Simulation summary

HSE06 hybrid DFT predicts that Li3Ce3TiS8 (R-3m) has a calculated smallest direct gap of 2.05 eV. HSE06 hybrid DFT gives magnesium dinitrate (Pa3̄) a calculated smallest direct gap of 5.95 eV and a calculated E_g (with SOC) of 5.95 eV. HSE06 hybrid DFT gives Cu₂ZnO₄ (Pbcm) a calculated smallest direct gap of 1.90 eV and a calculated E_g (with SOC) of 1.71 eV. HSE06 hybrid DFT predicts that C7H5N5O3 (Pnma) has a calculated smallest direct gap of 2.45 eV and a calculated E_g (with SOC) of 2.45 eV. HSE06 hybrid DFT predicts that NaIn2PuBr6 (R3) has a calculated smallest direct gap of 3.03 eV. r2SCAN meta-GGA predicts that KLiMnS2 (I-4m2) has a calculated smallest direct gap of 2.70 eV. HSE06 hybrid DFT gives K₃NaFeCl₆ (C2/m) a calculated smallest direct gap of 3.88 eV. HSE06 hybrid DFT predicts that KInP (C2/m) has a calculated smallest direct gap of 1.55 eV and a calculated E_g (with SOC) of 1.19 eV.